[HSE06 with spin–orbit coupling] AlAs1−xPx (x = 0.125)/ZnxCd1−xSe (x = 0.875), (110) orientation, at the in-plane lattice constant of GaAs: hole barrier from the first layer into the second = 0.390 eV, calculated first layer's gap = 1.987 eV, calculated second layer's gap = 2.143 eV
[r2SCAN+rVV10 with dielectric-dependent hybrid r2SCAN band edges] P63mc ZnO(11-20) on F-43m ZnS(100) (remark: this method missed its lab check): valence offset (film less substrate) = -0.74 eV, conduction offset (film less substrate) = -1.34 eV; vs experiment: the interface of ZnS with ZnO: valence band offset = 1.7 eV (ZnS's edge is the higher, film, 298 K, UPS), conduction band offset = 2.15 eV (ZnS's edge is the higher, film, derived from measured valence band offset and bandgap difference, UPS plus bandgaps)
[r2SCAN+rVV10] Mg(0001) on TiSi(110) (FeB type): work of separation = 1.60 J/m², work of adhesion (at most twice the metal's surface energy) = 1.33 J/m², contact angle = 0 degrees, spacing = 1.88 Å
[r2SCAN+rVV10] Fm-3m Ni(100)/R3c LiNbO3(11-20) interface (remark: this method failed a lab check: work of separation): work of separation = 1.88 J/m²